DFT results

formula, space group, method, density of states within about 0.2 eV of the Fermi energy [states/eV per atom]
TiVNb₆, P4/mmm, r2SCAN, 1.617
Y₃AuCu₂, P4/mmm, mBEEF, 0.557